Computed values

Calculations on HfWIr2Si2 (Pmn2_1) with r2SCAN yield a net spin moment of 0.00 μB/atom.